Compound & Space group & Theory & Bulk modulus B$_{0}$ [GPa] \\
\hline
Ta$_{2}$S$_{3}$ & P2$_{1}$/m, No. 11 & r²SCAN+rVV10 & 106 \\
Hg$_{4}$CdTe$_{5}$ & I$\bar{4}$m2, No. 119 & r²SCAN+rVV10 & 43 \\